Within PBEsol, As-site Ti (Ti<sub>As</sub>) in a sheet of InAsS<sub>3</sub> (1-in-4 replacement) (remark: doubtful) is found to have a work function Φ of 5.2 eV.

The (100) surface of PuRu<sub>2</sub>Si<sub>2</sub> (plutonium ruthenium silicide) (space group I4/mmm, #139) (4.1 Å slab) was studied in LDA (remark: doubtful: the result may have an error that comes from the set-up or the analysis), where its largest on-site spin moment equals 4.830 Bohr magnetons.

Within PBEsol, Mg-site Ag (Ag<sub>Mg</sub>) in MgPt<sub>5</sub>P (magnesium platinum phosphide) (space group P4/mmm, #123) (1-in-4 replacement) is found to have a density of electronic states g(E) within roughly 0.4 eV on either side of the Fermi level of 0.514 states/eV per atom.

O substituting for N (next to 1 Nb, 3 Ta and 2 V) in Ta2NbVN4 (space group Pmm2) (1 in 16) was studied in MS1 (remark: doubtful: it includes the strain energy of another functional's geometry), where its substitution energy equals -1.1 eV.

Within r2SCAN, a neutral vacant Ag site (Va<sub>Ag</sub>) (5-fold site) in intermetallic SrAg<sub>4</sub> (space group I4/mmm, #139) (25-site supercell) is found to have a density of electronic states g(E) within roughly 0.4 eV on either side of the Fermi level of 0.334 states/eV per atom.

Bi<sub>3</sub>SbV<sub>4</sub>O<sub>16</sub> (space group P2, #3) was studied in MACE-MPA-0 (machine-learned potential) (remark: doubtful: the cell and its end members may not have kept one structure), where its mixing energy relative to BiVO<sub>4</sub> and SbVO<sub>4</sub> in the Pbcn structure equals -1.367 meV/atom.

Eu-site Hf (Hf<sub>Eu</sub>) in EuNiSi<sub>2</sub> (europium nickel silicide) (space group Cmcm, #63) (1-in-8 replacement) was studied in r2SCAN (remark: not the ground state), where its substitution energy equals 0.4 eV.

intermetallic Mn<sub>3</sub>Fe<sub>4</sub>Co (space group Pmm2, #25) was studied in LDA (remark: doubtful: it includes the strain energy of another functional's geometry), where its mixing energy relative to Mn<sub>3</sub>Fe<sub>5</sub> and Mn<sub>3</sub>Co<sub>5</sub> in the Pmm2 structure equals -2.143 meV/atom.

intermetallic Hf<sub>5</sub>In<sub>3</sub> (space group Cmmm, #65) was studied in r²SCAN+D3(BJ), where its density of electronic states g(E) within roughly 0.4 eV on either side of the Fermi level equals 0.739 states/eV per atom.

Within PET-OMAD-S+D3(BJ) (machine-learned potential), Sr3AlGaAs4 (space group C2) is found to have a V/N of 25 A^3/atom.

Within PBEsol, a neutral V vacancy in VW2CN2 (space group P-6m2) (24-atom cell, from the pure elements) is found to have a formation energy of 3.0 eV.

A neutral vacant O site (Va<sub>O</sub>) (2-fold site) in Mg<sub>2</sub>V<sub>2</sub>O<sub>7</sub> (magnesium vanadium oxide) (space group C2/m, #12) (33-site supercell) was studied in HSE06, where its mean radial shift ⟨Δr⟩ of the defect's first neighbours (negative if inward) equals 0.440 Å and its largest displacement of a host atom equals 0.449 Å.

Within r2SCAN, Zr-site Hf (Hf<sub>Zr</sub>) (site 2 of 2) in Zr<sub>3</sub>V<sub>2</sub>C<sub>5</sub> (zirconium vanadium carbide) (space group R-3m, #166) (1-in-12 replacement) (remark: doubtful: the cells may differ in a second way, such as a distortion that only some of them made, so their differences needn't come from the stated change) is found to have a substitution energy of -0.3 eV.

Within HSE06, a thin (010)-oriented layer of BiSb<sub>3</sub>Te<sub>6</sub> (≈8-Å-thick layer with the outermost Te substituted by S, indices in the ordered crystal's lattice basis) is found to have a theoretical band gap E<sub>g</sub> of 1.0 eV.

Within r2SCAN, intermetallic Ti<sub>5</sub>TaCo<sub>6</sub>(010) surface (space group Cmmm, #65) (6.3 Å slab) (remark: doubtful) is found to have a density of electronic states g(E) within roughly 0.2 eV on either side of the Fermi level of 0.651 states/eV per atom, a spin polarisation of the electronic states near the Fermi level of 4.41 % and a largest on-site spin moment of 1.396 Bohr magnetons.

BaCaCuBiO5 (space group P4mm) was studied in r2SCAN (remark: doubtful), where its density of electronic states g(E) within roughly 0.4 eV on either side of the Fermi level equals 0.197 states/eV per atom.